First-principles data

We ran r²SCAN+rVV10 on the reaction ZrCl4 → ZrCl3* + Cl* (dissociative adsorption) on bare α-quartz SiO2(0001), closed by siloxane bridges (1.44 nm² cell) and found that its ΔE_ZPE for the forward barrier from the adsorbed state is -0.03 eV, its change in zero-point energy from the separated reactants to the transition state is -0.02 eV and its zero-point correction to the adsorption energy of the unreacted molecule is 0.01 eV.

We ran r²SCAN+rVV10 on the etch step (*N)2(*NH)SiF + HF(g) → (*N)(*NH)SiF2 + *NH (HF breaking the Si-N back bond (to *N)) on a-Si3N4 surface model with 4.3 NH2 sites and 4.3 NH sites per nm² (at the Si that starts bonded to F at 1.61, N at 1.70, N at 1.78 and N at 1.82 Å, whose 1.78 Å bond breaks, 1.16 nm² cell) (remark: a proton is already shared or passed in the adsorbed state; one patch of a glass that a learned potential made; one site of one small amorphous model; the surface is metastable, as it has a lower form) and found that its ZPE(TS) − ZPE(adsorbed reactant) is -0.02 eV and its ΔZPE for reactant adsorption is 0.06 eV.